Computed values

Compound; Case; Method; Remark; Result
the reaction MoCl4* → MoCl3* + Cl* on Si-terminated tetragonal MoSi2(112) precovered with 5.6 I per nm²; 1.24 nm² cell; RPBE//rev-vdW-DF2; "the surface itself rearranges; the layer rearranges into a higher form than its reference, and a lower one may exist; the barrier may be too high, as the path starts above the reactants' lowest state; the saddle has no imaginary mode on a rigid slab; the search may have missed a lower arrangement of the layer; the reactant is unbound in this method, so this means little"; activation energy from the adsorbed reactant 0.91 eV
gas-phase protolysis PtH(CH3)2Cp + H2 → PtH2(CH3)Cp + CH4; -; r²SCAN-D4//ωB97X-D3(BJ); the same calculation in ωB97M-V missed its lab check on transition metals' reaction enthalpies; ΔH_rxn at 298 K -76.0 kJ/mol